Relaxed structures from a DFT study of In on P's site near the interface of Al2O3 on In-terminated InP(001)

They can include metastable forms and reference structures, such as a clean host or a free molecule. Learned potentials proposed many of the starting structures, and made any amorphous part.

A periodic cell (Al116H4In113O196P95, net moment 2 μB), relaxed in HSE06:
524
Lattice="11.8136 11.8136 0 -11.8136 11.8136 0 0.3338 0.4991 31.6408" pbc="T T T"
In -5.374 17.536 0.009
O -3.945 10.819 0.099
O 7.863 10.813 0.099
In 0.52 11.942 0.069
In -11.298 11.957 0.059
In -2.83 14.879 0.145
In -2.826 3.057 0.152
In 2.739 3.329 0.218
In -0.321 6.303 0.165
In 2.756 15.118 0.221
In -0.309 18.137 0.169
In -5.74 11.845 0.426
In 6.069 11.838 0.431
In -2.899 9.216 0.886
In 8.922 9.225 0.895
In -8.871 9.107 0.969
In 2.937 9.087 0.981
P 4.497 4.767 1.54
P 4.568 16.542 1.511
P -1.526 4.651 1.7
P -4.398 13.591 1.697
P 7.423 13.575 1.7
P -1.517 16.469 1.688
P 1.542 1.723 1.813
P 1.357 7.42 1.843
P -4.494 7.479 1.768
P 7.328 7.479 1.777
P -1.176 10.757 1.846
P 10.636 10.792 1.833
P 1.549 13.516 1.815
P 1.379 19.244 1.835
P -7.262 10.643 2.039
P 4.551 10.625 2.043
In -5.948 15.088 3.108
In 5.914 15.076 3.139
In 3.15 17.907 3.136
In 0.006 3.197 3.186
In 3.054 6.08 3.221
In -2.841 12.109 3.181
In 8.97 12.111 3.206
In 0.028 15.028 3.164
In -2.964 6.094 3.255
In 0.043 9.111 3.315
In -2.935 17.915 3.257
In 0.05 20.956 3.284
In -5.822 9 3.356
In 5.983 8.983 3.368
In 2.981 12.14 3.382
In -8.841 12.156 3.374
P 1.671 16.429 4.564
P -1.446 1.772 4.749
P -4.429 4.64 4.738
P 1.537 4.627 4.689
P -1.455 7.587 4.72
P -4.31 10.584 4.685
P 7.515 10.551 4.691
P -7.281 13.603 4.739
P -1.435 13.588 4.724
P 4.555 13.58 4.738
P -4.479 16.479 4.695
P -1.414 19.418 4.686
P -7.375 7.598 4.767
P 4.416 7.588 4.782
P -10.258 10.574 4.782
P 1.544 10.568 4.792
In 0.251 17.956 6.012
In -3.109 14.89 6.11
In 0.028 0.248 6.193
In -2.93 3.202 6.228
In 2.995 3.193 6.218
In -5.867 6.133 6.219
In 0.068 6.128 6.171
In 5.931 6.137 6.244
In -2.894 9.094 6.201
In 8.943 9.06 6.208
In -5.847 12.024 6.165
In 6.013 12.03 6.166
In 0.021 12.068 6.197
In 3.028 15.015 6.196
In -8.788 9.125 6.257
In 2.996 9.102 6.267
In -1.388 16.546 7.639
P 1.518 1.709 7.683
P -1.423 4.677 7.676
P 4.454 4.663 7.71
P -4.387 7.631 7.678
P 1.508 7.609 7.698
P 7.399 7.645 7.695
P -7.307 10.595 7.698
P -1.43 10.575 7.682
P 4.508 10.59 7.678
P 10.384 10.568 7.679
P -4.438 13.477 7.729
P 1.564 13.502 7.665
P 7.436 13.51 7.699
P 4.476 16.477 7.7
P 1.548 19.449 7.666
In -2.895 6.16 9.146
In 3.001 17.966 9.144
In 0.021 20.878 9.144
In 0.04 3.187 9.157
In 2.988 6.144 9.177
In -5.855 9.098 9.172
In 0.035 9.096 9.163
In 5.94 9.111 9.177
In -8.83 12.042 9.164
In -2.898 12.032 9.172
In 3.027 12.036 9.162
In 8.916 12.034 9.169
In -5.896 15.003 9.188
In 5.958 15 9.162
In 0.185 14.863 9.308
In -3.049 17.97 9.278
P -1.42 1.701 10.644
P -4.372 4.682 10.623
P 1.495 4.684 10.643
P 1.5 10.589 10.634
P 4.473 13.539 10.643
P 4.489 19.412 10.64
P 1.485 22.376 10.624
P -1.427 7.617 10.652
P 4.475 7.607 10.653
P -4.379 10.565 10.654
P 7.433 10.569 10.653
P -7.37 13.522 10.652
P -1.435 13.485 10.695
P -4.483 16.478 10.728
P 1.539 16.522 10.676
P -1.455 19.44 10.67
In -2.886 3.213 12.088
In 2.964 3.205 12.102
In -5.829 6.146 12.134
In -2.914 9.075 12.123
In 2.952 9.07 12.071
In 8.897 9.095 12.142
In 11.848 12.032 12.15
In -5.846 12.075 12.104
In 5.978 12.081 12.105
In -2.905 15.034 12.112
In 3.009 15.024 12.12
In 2.956 20.875 12.058
In 0.037 6.145 12.154
In 5.912 6.158 12.208
In 0.039 12.013 12.19
In 0.019 17.969 12.154
P -7.365 10.542 13.474
P 4.454 10.551 13.476
P 1.482 1.769 13.594
P -1.426 4.648 13.629
P 4.43 4.643 13.623
P -4.328 7.583 13.645
P 1.503 7.642 13.632
P -1.48 10.537 13.637
P 10.34 10.566 13.632
P -4.371 13.572 13.575
P 1.496 13.592 13.594
P 7.454 13.584 13.567
P -1.429 16.463 13.635
P 4.494 16.475 13.597
P 1.507 19.454 13.625
P 7.474 7.593 13.656
In -8.793 12.057 14.913
In 3.027 12.062 14.918
In -5.842 9.166 14.96
In 5.969 9.177 14.973
In 2.991 17.931 15.044
In 2.964 6.117 15.073
In -0.054 9.03 15.131
In -2.92 12.101 15.068
In 8.899 12.114 15.071
In -5.887 14.986 15.077
In 5.947 14.991 15.079
In -0.051 20.854 15.117
In 0.013 3.195 15.17
In -2.866 6.077 15.171
In 0.018 15.011 15.168
In -2.873 17.895 15.172
P 4.591 7.585 16.439
P 1.399 10.747 16.379
P 4.595 19.397 16.437
P 1.397 22.56 16.382
P -4.56 10.765 16.466
P 7.259 10.775 16.47
P -7.186 13.279 16.456
P 4.638 13.286 16.454
P 1.533 4.692 16.61
P -1.427 13.467 16.64
P -4.4 16.393 16.635
P 7.424 16.395 16.642
P 1.554 16.51 16.591
P -1.332 7.45 16.741
P 10.386 13.471 16.651
P -1.329 19.269 16.731
In 2.949 9.111 17.445
In 2.95 20.924 17.442
In -3.022 9.112 17.53
In 8.795 9.115 17.531
In -8.785 14.742 17.659
In 3.034 14.744 17.657
In -5.512 6.432 17.965
In 6.3 6.433 17.963
In 0.298 0.447 18.175
In 0.299 12.262 18.168
In -3.002 14.789 18.155
In 8.817 14.794 18.168
O 1.475 7.944 18.364
O 1.478 19.757 18.362
In 0.452 6.163 18.474
In -5.786 12.152 18.464
In 6.032 12.155 18.466
In 0.463 17.975 18.459
O -4.539 8.105 18.595
O 7.276 8.106 18.591
O 1.486 2.028 18.782
O 1.486 13.845 18.775
O -4.064 13.208 19.143
O 7.751 13.211 19.15
O -7.408 15.116 19.16
O 4.408 15.117 19.161
H -2.237 4.044 19.297
O -9.134 10.121 19.305
O 2.679 10.123 19.307
O -3.202 10.218 19.35
H -2.236 15.849 19.283
O 8.613 10.217 19.352
O 3.338 5.968 19.678
O 3.338 17.782 19.677
Al 1.303 20.802 19.749
Al 1.303 8.991 19.75
O -6.189 10.248 19.812
O 5.625 10.246 19.813
O -7.513 12.479 19.758
O 4.303 12.479 19.758
O 0.66 4.585 19.916
Al -4.691 9.284 19.919
Al 7.123 9.283 19.918
O 0.658 16.399 19.904
Al 4.557 4.804 20.006
O -0.399 9.339 20.01
Al 4.557 16.619 20.008
O -5.784 17.625 19.959
O 6.03 17.624 19.96
O -0.397 21.153 20.009
O -0.313 11.784 20.079
O 11.497 11.786 20.086
Al 1.087 2.909 20.244
Al 1.088 14.724 20.238
Al -1.735 10.641 20.324
Al 10.079 10.641 20.328
Al -7.853 10.83 20.325
Al 3.963 10.83 20.325
O -0.126 6.928 20.623
O -0.124 18.743 20.619
Al -7.467 14.029 20.748
Al 4.345 14.03 20.748
O -0.439 2.455 21.008
Al -3.885 13.221 20.957
Al 7.926 13.221 20.963
O -0.435 14.268 21.008
O 2.235 8.308 21.101
O -5.597 13.979 21.123
O 6.215 13.98 21.128
O 2.236 20.121 21.101
O 2.561 2.916 21.232
Al 3.04 6.783 21.151
O 2.559 14.73 21.228
Al 3.039 18.596 21.151
O -2.321 12.248 21.33
O 9.489 12.247 21.337
Al 0.393 5.481 21.402
O -4.694 8.215 21.379
O 7.122 8.213 21.378
Al 0.393 17.294 21.392
Al -5.656 6.697 21.532
Al 6.158 6.696 21.532
Al -0.878 8.325 21.5
Al -0.876 20.137 21.499
O -2.281 9.524 21.597
O -7.099 15.809 21.59
O 4.711 15.81 21.592
O -2.279 21.335 21.599
O -3.316 14.858 21.693
O 8.495 14.859 21.7
Al -0.475 12.595 21.789
Al 11.333 12.599 21.798
O -8.665 10.631 21.984
O 3.149 10.632 21.983
Al -1.594 3.241 22.136
O 2.06 5.629 22.139
O 4.498 6.885 22.136
O -4.544 11.949 22.141
O 7.265 11.947 22.144
Al -1.592 15.052 22.135
Al -5.157 15.47 22.122
Al 6.655 15.471 22.129
O 2.057 17.439 22.134
O 4.497 18.697 22.137
O -7.572 12.963 22.342
O 4.237 12.964 22.343
O -0.94 4.873 22.407
O -0.937 16.686 22.4
O -10.611 12.701 22.547
O 1.203 12.702 22.547
O -4.935 17.235 22.545
O 6.873 17.238 22.55
Al 3.019 4.058 22.593
O -1.988 7.373 22.631
Al 2.126 9.239 22.623
Al 3.018 15.872 22.592
O -1.986 19.184 22.632
Al 2.127 21.052 22.623
Al -3.38 8.553 22.675
O 0.309 9.035 22.682
Al -3.379 20.362 22.675
O 0.309 20.847 22.682
Al -5.898 12.87 22.812
Al 5.912 12.87 22.813
Al -2.897 11.508 23.006
Al 8.912 11.505 23.009
Al -8.997 12.117 22.994
Al 2.816 12.115 22.996
O -1.001 11.445 23.193
O 10.809 11.443 23.2
O -0.885 2.279 23.446
O -0.883 14.102 23.453
O -5.354 14.472 23.568
O 6.453 14.471 23.573
Al -1.623 6.012 23.654
Al -1.615 17.82 23.651
O 1.564 3.706 23.765
O 2.852 8.086 23.781
O -3.308 9.969 23.848
O 8.502 9.964 23.849
O 1.569 15.518 23.768
O 2.852 19.898 23.781
O 4.1 4.732 23.871
O 4.101 16.545 23.873
Al 0.986 2.02 23.953
Al 3.776 6.545 23.97
O -4.246 7.697 24.021
O 7.565 7.69 24.021
Al -0.078 10.207 23.971
Al 0.983 13.834 23.953
Al 3.781 18.358 23.975
Al -0.078 22.018 23.973
Al -4.649 6.011 24.249
O 1.752 10.314 24.226
O -3.032 12.91 24.159
O 8.775 12.908 24.16
Al -4.63 17.813 24.241
O 1.752 22.126 24.227
O -2.934 16.995 24.448
O -2.942 5.19 24.451
O -9.07 13.024 24.541
O 2.744 13.018 24.544
O -0.145 6.345 24.596
O -5.709 12.237 24.585
O 6.098 12.233 24.587
O -0.142 18.153 24.599
Al -4.534 13.539 24.794
Al 7.274 13.535 24.798
Al 1.132 5.089 24.864
O 5.267 6.826 24.865
Al 1.138 16.901 24.869
O 5.278 18.651 24.857
Al 10.232 13.449 25.107
Al -1.581 13.455 25.112
Al 2.364 8.955 25.243
Al 2.364 20.768 25.242
Al 8.137 8.946 25.286
Al -3.675 8.952 25.285
O 0.203 1.422 25.414
O 2.567 5.937 25.381
O -0.851 9.562 25.411
O 0.204 13.235 25.416
Al 4.984 16.348 25.388
Al -6.829 16.374 25.389
O -5.086 16.567 25.415
O 6.722 16.563 25.414
O 2.572 17.752 25.385
O -0.852 21.368 25.411
O -5.486 9.569 25.589
O 6.325 9.561 25.588
O -2.403 7.587 25.75
O -2.405 19.394 25.753
Al -3.359 4.127 25.9
Al -0.488 7.759 25.87
Al -3.355 15.941 25.907
Al -0.487 19.568 25.872
O -1.659 3.318 25.977
Al -6.435 8.162 26.049
Al 5.375 8.156 26.05
O -1.654 15.136 25.989
Al -5.767 11.245 26.062
Al 6.044 11.237 26.061
Al -8.163 13.209 26.058
Al 3.649 13.196 26.062
O -7.254 14.782 26.13
O 4.561 14.766 26.132
O -4.034 14.306 26.237
O 7.774 14.305 26.239
O 0.995 4.279 26.45
O 1.21 8.307 26.375
O 3.695 8.741 26.355
O 1.211 20.117 26.375
O 3.697 20.557 26.353
O -2.121 12.282 26.501
O 9.692 12.277 26.497
O 1.002 16.091 26.455
O -7.275 11.825 26.743
O 4.535 11.811 26.747
O -3.251 9.723 26.887
O 8.561 9.719 26.887
Al -1.575 10.52 26.881
Al 10.237 10.515 26.88
Al 0.715 0.975 26.997
O 4.462 5.325 27.012
Al 0.716 12.789 27
O 4.467 17.127 27.007
Al 2.58 5.083 27.136
Al 2.586 16.895 27.142
Al -0.443 3.59 27.239
O -0.752 6.538 27.199
Al -2.515 6.644 27.232
O -5.277 7.452 27.239
O 6.53 7.455 27.249
O 0.217 11.175 27.241
Al -0.436 15.405 27.247
O -0.75 18.348 27.204
Al -2.513 18.456 27.238
O 0.218 22.987 27.234
O -9.459 13.25 27.304
O 2.356 13.245 27.309
O -3.202 5.051 27.436
O -4.911 12.089 27.413
O 6.902 12.084 27.409
O -3.206 16.866 27.443
Al -3.424 13.11 27.597
Al 8.389 13.102 27.592
Al 2.569 8.082 27.741
Al 2.572 19.895 27.739
Al -7.039 15.462 27.888
Al 4.78 15.453 27.891
O -0.306 1.997 28.045
O 1.9 6.423 28.104
O -0.303 13.81 28.05
O 1.903 18.236 28.108
Al -4.168 8.862 28.246
Al 7.643 8.859 28.248
Al 5.523 6.327 28.266
Al 5.532 18.136 28.257
O 3.035 3.792 28.361
O -1.02 9.429 28.416
O 3.042 15.603 28.367
O -1.02 21.242 28.416
O 4.129 7.549 28.535
Al -6.454 12.183 28.53
Al 5.359 12.17 28.533
O 4.135 19.357 28.526
Al 0.248 6.133 28.555
O -5.729 9.679 28.628
O 6.082 9.684 28.635
O -6.959 13.897 28.626
O 4.857 13.886 28.625
O -5.691 16.444 28.641
O 6.133 16.436 28.637
Al 0.251 17.947 28.56
O -2.99 7.476 28.655
O 8.542 14.495 28.746
O -2.99 19.289 28.659
O -0.168 4.432 28.815
O 1.98 9.526 28.844
Al 0.389 10.368 28.77
O -3.294 14.502 28.755
O -0.159 16.245 28.824
O 1.98 21.342 28.84
Al 0.389 22.185 28.766
Al -8.777 13.741 28.931
Al 3.04 13.734 28.937
Al -3.967 16.076 28.913
Al 7.861 16.067 28.904
O 9.185 12.135 29.046
O -2.624 12.144 29.05
O 3.666 11.945 29.332
O -8.146 11.952 29.325
Al -1.166 13.037 29.424
Al 10.638 13.04 29.416
Al -6.656 8.55 29.555
Al 5.155 8.553 29.561
Al -1.815 8.401 29.667
O -3.343 9.549 29.748
O 8.467 9.546 29.749
Al -1.816 20.218 29.67
O -0.347 7.113 29.809
O -0.348 18.926 29.813
O -5.721 7.085 29.926
O 6.086 7.087 29.937
Al -8.805 10.507 29.948
O -0.035 11.71 29.903
O -0.036 23.53 29.892
Al 3.007 10.5 29.958
Al -3.798 11.209 29.98
Al 8.012 11.205 29.982
O -5.392 12.037 30.019
O 6.421 12.036 30.022
O 1.715 2.154 30.138
O 1.714 13.957 30.139
Al 0.546 3.495 30.168
Al 0.555 15.305 30.178
O -3.698 4.826 30.612
O -3.724 16.647 30.626
O -0.927 2.494 30.72
O -7.66 9.374 30.692
O 4.152 9.37 30.704
O -0.927 14.309 30.724
H 4.258 14.808 30.854
H -7.559 14.852 30.852
O 1.259 4.738 31.192
O 1.281 16.538 31.203
O -1.458 8.433 31.421
O 2.107 10.832 31.422
O -9.703 10.85 31.412
O -1.451 20.26 31.423
In -5.019 6.207 31.627
